DFT results

tetragonal Bi2EuO4Br (space group P4/mmm), (114) facet, top layer BiO2, then EuBr | r2SCAN meta-GGA | moment within spheres of topmost atoms (Eu) 6.00 μB